- bare Ru(0001) against ZrO2(-111) (monoclinic, hydroxylated, 4.5 bridging OH per nm²), initial uptake of bis(ethylcyclopentadienyl)ruthenium after the inhibitor (dimethylamino)trimethylsilane (100 Pa; a layer with a one-molecule gap in each cell wherever it stays), precursor at 10 Pa: transition-state theory on optB88-vdW//r²SCAN+rVV10 (no better than guessing on published processes) (remark: r2SCAN+rVV10 missed its lab check on sticking probabilities; first steps on ideal surfaces, not a film's selectivity; this approach missed its lab check on selectivity; uptake on Ru(0001) may be too high) log10 of the relative uptake rate on Ru(0001) versus ZrO2 at 150 °C 27.6